Simulation summary

Task: estimate the PET-OMat-S (machine-learned potential) result for Li5NBr2 in #71 ([010]–[100] shear strain: +3.38%) (remark: without LO-TO splitting).
Answer: highest zone-center phonon 642 cm-1